Calculated properties

With harmonic transition-state theory on optB88-vdW//rev-vdW-DF2, we obtain for the reaction Rh(CH2CHCH2)2* → Rh(CH2CHCH2)* + CH2CHCH2* on Si-terminated MnP-type RhSi(011) (axes b < a < c) (remark: the same calculation in rev-vdW-DF2 missed its lab check on barriers) a log10 of the forward rate coefficient in s⁻¹ at 200 °C of 9.3, a log10 of the forward rate coefficient in s⁻¹ at 300 °C of 10.1, a log10 of the forward rate coefficient in s⁻¹ at 400 °C of 10.6 and a base-10 logarithm of the per-site reverse rate constant in s⁻¹ at 300 °C and unit coverages of 4.3.